DFT results

Task: estimate the LAK on r²SCAN geometries result for a Zn atom (with a share of the trapped electrons; neighbours O at 1.94 and 1.98 Å; nearest metal Zn at 2.58 Å; 2.56 Å from the defect) at an O vacancy holding one H (charge -1; as H on metal; the missing O was bonded to 1 Ga and 3 Zn; nearest metals Ga at 1.8 Å, Zn at 2.6 Å, Zn at 2.6 Å, Zn at 2.7 Å and Ga at 2.8 Å) in amorphous Ga-Zn-O with Ga:Zn = 1:1 (remark: such values missed their lab check; a learned potential made the glass; metals trap two of the electrons; includes a lasting rearrangement of the glass).
Answer: quadrupole coupling C_Q of ⁶⁷Zn 41.8 MHz and field-gradient asymmetry η 0.53

Task: estimate the LAK on r²SCAN geometries result for a Zn atom (bonded to 4 O; 3.77 Å from the defect) at interstitial H (charge -1; as a hydroxyl; nearest metals Zn at 2.2 Å, Zn at 2.2 Å, Zn at 2.6 Å, In at 2.7 Å and In at 2.9 Å) in amorphous In-Zn-O with In:Zn = 1:2 (remark: such values missed their lab check; a learned potential made the glass; it may ionize in a larger cell; metals trap two of the electrons, and in HSE06 such forms are almost never as stable as charge +1).
Answer: quadrupole coupling C_Q of ⁶⁷Zn 12.3 MHz

Q: What does LAK on r²SCAN geometries give for a Zn atom (bonded to 4 O; 3.71 Å from the defect) at an O vacancy (charge 0; the missing O was bonded to 1 Ga and 3 Zn; nearest metals Zn at 1.5 Å, Zn at 1.6 Å, Zn at 1.6 Å, Ga at 2.6 Å and Zn at 3.2 Å) in amorphous Ga-Zn-O with Ga:Zn = 1:5 (remark: such values missed their lab check; a learned potential made the glass)?
A: The quadrupole coupling C_Q of ⁶⁷Zn is -9.8 MHz.

Task: estimate the r²SCAN with semicore states result for a Zn atom (bonded to 4 O at 1.93 to 2.12 Å) in amorphous In-Zn-O with In:Zn = 1:5 (defect-free quenched configuration #4) (remark: such values missed their lab check; a learned potential made the glass).
Answer: quadrupole coupling C_Q of ⁶⁷Zn 21.9 MHz